First-principles data

formula, space group, system, functional, result
barium iron rhodium phosphide (BaFeRhP2), "I-4m2, no. 119", uniaxial strain ∥ [001]: +0.5%, EV93, DOS within ~0.2 eV of EF 0.370 states/eV per atom
HfRuCuSi2, I-4m2, "+2.25% biaxial strain in the (001) plane, other dimensions held", DFT (PBEsol), DOS within ~0.2 eV of EF 0.666 states/eV per atom; energy relative to the unstrained structure 17.06 meV atom⁻¹; average of the two in-plane principal stresses (tension taken as positive) 8.018 GPa
yttrium palladium phosphide (YPdP), "P63/mmc, no. 194", -, DFT-LDA, DOS within ~0.2 eV of EF 0.374 states/eV per atom
tantalum tungsten molybdenum arsenide (TaWMoAs3), "R3, no. 146", fixed TaWMoP3 cell, MS-PBEl, DOS within ~0.2 eV of EF 0.475 states/eV per atom